Computed values

formula  case  method  remark  nuclear quadrupole coupling constant C_Q of ¹⁷O [MHz]
amorphous InGaZnO4 cooled from the melt at 3 K/ps  O atom (bonded to 2 In, 1 Ga and 1 Zn; 3.70 Å from the defect) at an O vacancy holding one H (charge -1; as H on metal; the missing O was bonded to 1 In, 1 Ga and 2 Zn; nearest metals Ga at 1.7 Å, Zn at 1.9 Å, In at 2.4 Å, Zn at 2.5 Å and Ga at 3.5 Å)  LAK on r²SCAN geometries  such values missed their lab check; a learned potential made the glass; it may ionize in a larger cell; metals trap two of the electrons, and in HSE06 such forms are almost never as stable as charge +1  -2.40
amorphous In-Ga-O with In:Ga = 1:1  O atom (bonded to 1 In and 2 Ga; to 2 In and 2 Ga without the defect; 3.22 Å from the defect) at an O vacancy (charge 0; the missing O was bonded to 1 In and 2 Ga; nearest metals Ga at 1.6 Å, In at 2.2 Å, Ga at 3.1 Å, Ga at 3.7 Å and In at 3.8 Å)  LAK on r²SCAN geometries  such values missed their lab check; a learned potential made the glass  4.09
amorphous In-Ga-Zn-O (In:Ga:Zn = 4:2:3)  O atom (bonded to 1 In and 2 Ga; 3.93 Å from the defect) at an O vacancy holding two H (charge 0; as two H on metals; the missing O was bonded to 3 In; nearest metals In at 1.9 Å, In at 2.2 Å, In at 2.3 Å, Zn at 2.9 Å and Zn at 3.2 Å)  LAK on r²SCAN geometries  such values missed their lab check; a learned potential made the glass  4.98
amorphous In-Ga-Zn oxide (In:Ga:Zn = 10:1:1)  O atom (bonded to 3 In; 3.26 Å from the defect) at interstitial H (charge +1; as a hydroxyl; nearest metals In at 2.5 Å, In at 2.7 Å, Zn at 2.7 Å, In at 2.9 Å and In at 3.1 Å)  HSE06 on r²SCAN geometries  such values missed their lab check; a learned potential made the glass  5.60